Computed values

| crystal | system | functional | remark | BE(Co 2p3/2) relative to the Fermi edge with single-line experimental calibration [eV] |
|---|---|---|---|---|
| adsorbate-free Co (0001) facet | surface Co atom (bonded to 9 Co, and to C of the adsorbate; level with the adsorbate-free surface's top heavy atom; one of 2 alike) beside the adsorbed product of the step ZnEt2 → ZnEt* + Et*, at a coverage of 1.19/nm² | r2SCAN ΔSCF on r2SCAN+rVV10 geometries | its lab check passed, but had no case like this; its calibration, in a metal, may not carry over; the product may have lower forms; about the mean of a spin-split line | 778.37 |
| Ru(0001)-p(2×2)-O (θ = 1/4, hcp sites) | Co atom (bonded to N and 3 C, and to 3 Ru of the surface) of intact adsorbed Co(CO)3(NO), at a coverage of 0.99/nm² | r2SCAN ΔSCF on r2SCAN+rVV10 geometries | its lab check passed, but had no case like this; its calibration, in a metal, may not carry over; less sure for a transition metal in a compound | 779.85 |